crystal, symmetry, functional, ε′(633 nm), imaginary relative permittivity (2nk) at 633 nm
tetragonal Fe2PtAu, P4/mmm, r²SCAN, -9.4, 22
orthorhombic Ba2RhPtIn6, Immm, r²SCAN, -0.72, 26
LaMgAl, Imma, r²SCAN, -12, 29
tetragonal Mn3Pd4Al, I4/mmm, r²SCAN, -0.80, 22